Calculated properties

m-hafnia, complex of H at an interstitial site and a substitutional Ta impurity at the Hf site, charge state -1, C1 symmetry; HSE06 at r2SCAN's lattice; bond length r(H–Ta) in the defect centre: 1.796 Å